When Hf2Ta3C5 (Immm) is calculated with PET-MAD-S 1.6 (machine-learned potential), the volume is 11.6 Å³/atom.

When a neutral Nb vacancy in HfZrNb2O8 (P422) (24-atom cell) is calculated with PBE, the density of states within about 0.4 eV of the Fermi level is 0.250 states/eV per atom.

We ran PBEsol on the (0001) surface of ilmenite-type MgSnO3 (R-3) (4.7 Å film) and found that its ionization energy is 5.62 eV.

We ran HSE06 on Cu substituting for Zn in CdZnSSe (P3m1) (1 in 9) (remark: doubtful) and found that its net spin moment of the cell is 1 μB and its largest spin moment on one atom is 0.153 μB.

We ran vdW-DF-C09 on InGaNSb(11-20) surface (R3m) (3.9 Å slab) (remark: doubtful: it includes the strain energy of another functional's geometry) and found that its surface energy is 0.48 J/m2.

When Fe₂Co₂Ni(001) surface (C2/m) (5.5 Å slab) is calculated with PBE, the surface energy is 2.58 J/m2.

We ran PBEsol on ZrWTe₈(100) surface (P422) (13.0 Å slab) and found that its surface energy is 0.22 J/m2.

We ran PBEsol on aluminum incorporated on the silicon sublattice (Al_Si) in 2H-SiC (-0.75% (0001) epitaxial strain, dopant fraction 1/18) and found that its substitution energy is 1.79 eV.

When BaNi₂Bi₂O₈ (R-3) is calculated with r2SCAN, the net magnetic moment is 0.13 μB/atom.

When TiAlC₂(10-10) surface (R-3m) (4.4 Å slab) is calculated with PBE, the mean distance to the nearest neighbour is 1.871 Å, the distance between the film's outermost nuclei is 3.798 Å and the shortest distance between two atoms is 1.418 Å.

We ran PET-MAD-S 1.6+D3(BJ) (machine-learned potential) on ordered GaTe₀.₇₅Se₀.₂₅ (P3m1) and found that its volume is 28.8 Å³/atom.

We ran PBEsol on neutral antisite tantalum on the niobium sublattice (Ta_Nb) (site 2 of 2) in TiNb₂TaC₄ (P2/m) (supercell of 32 atoms) and found that its density of states within about 0.4 eV of the Fermi level is 0.328 states/eV per atom.